First-principles data

monoclinic Cu<sub>2</sub>ZnGa<sub>2</sub>Se<sub>5</sub> in Cm, monoclinic
functional: r2SCAN+SOC
remark: doubtful: the gap is so narrow that the bands may be inverted
electron effective mass m*: 0.07 m_e

orthorhombic Cs<sub>2</sub>TlPO<sub>4</sub> in Imm2, orthorhombic
functional: r2SCAN+D3(BJ)-ATM
electron effective mass m*: 0.93 m_e

orthorhombic LiGeNO in Pmmn, orthorhombic
functional: DFT-PBEsol
electron effective mass m*: 0.31 m_e

tetragonal InGaAlBSb<sub>4</sub> in I-4, tetragonal
functional: DFT (r2SCAN)
remark: doubtful
electron effective mass m*: 0.24 m_e

Sr2Cu2HfSe5 in C2/m
functional: hybrid DFT (HSE06)
electron effective mass m*: 0.40 m_e

MgZn3Ge4As8 in P1
functional: DFT (r2SCAN)
electron effective mass m*: 0.06 m_e

orthorhombic Cs<sub>3</sub>Rb<sub>3</sub>ZnHg<sub>2</sub>Te<sub>3</sub> in Imm2, orthorhombic
functional: DFT (r2SCAN)
remark: doubtful
electron effective mass m*: 0.37 m_e

trigonal InGeO<sub>3</sub> in P-31m, trigonal
functional: r2SCAN+D3(BJ)
electron effective mass m*: 0.26 m_e

tetragonal LuSbO<sub>4</sub> in I4<sub>1</sub>/a, tetragonal
functional: AM05
electron effective mass m*: 0.34 m_e

trigonal Ca<sub>3</sub>Se<sub>2</sub>Te in P-3m1, trigonal
functional: DFT (r2SCAN)
electron effective mass m*: 0.39 m_e

rhombohedral Sr<sub>4</sub>N<sub>2</sub>HBr in R-3m, rhombohedral
functional: DFT (r2SCAN)
electron effective mass m*: 0.79 m_e

CaPdBi2O6 in R3
functional: DFT-PBEsol
electron effective mass m*: 0.93 m_e

tetragonal KNaZrCl<sub>6</sub> in I-4, tetragonal
functional: DFT-PBEsol
remark: doubtful
electron effective mass m*: 2.29 m_e

monoclinic ordered Al<sub>0.25</sub>Sc<sub>0.25</sub>In<sub>0.5</sub>N in Cm, monoclinic
functional: DFT-PBEsol
electron effective mass m*: 0.19 m_e

trigonal CsSrInCl<sub>6</sub> in P312, trigonal
functional: PBEsol+D3(BJ)
electron effective mass m*: 0.81 m_e

trigonal YBiO<sub>2</sub>S in P3m1, trigonal
functional: TASK
electron effective mass m*: 0.63 m_e

Na2TlInI4 in P2/m
functional: r2SCAN+rVV10
remark: doubtful
electron effective mass m*: 0.49 m_e

rhombohedral CdAlSbSe in R3m, rhombohedral
functional: DFT-PBEsol
electron effective mass m*: 0.07 m_e

trigonal Y<sub>3</sub>GaAl<sub>2</sub>N<sub>6</sub> in P3m1, trigonal
functional: DFT-PBEsol
electron effective mass m*: 0.26 m_e

cubic Rb<sub>4</sub>HI<sub>3</sub> in Pm-3m, cubic
functional: DFT (LDA)
electron effective mass m*: 0.54 m_e

tetragonal Nb<sub>2</sub>FePtSn<sub>2</sub> in I-42d, tetragonal
functional: r2SCAN+rVV10
remark: doubtful
electron effective mass m*: 0.29 m_e

orthorhombic HfSiGe<sub>2</sub>O<sub>8</sub> in Cmmm, orthorhombic
functional: DFT (r2SCAN)
electron effective mass m*: 0.36 m_e

MgZn3SeTe2S in Pm
functional: r2SCAN+rVV10
electron effective mass m*: 0.15 m_e

orthorhombic Cu<sub>2</sub>CdGeS<sub>2</sub>Te<sub>2</sub> in Fmm2, orthorhombic
functional: HISS
remark: doubtful
electron effective mass m*: 0.16 m_e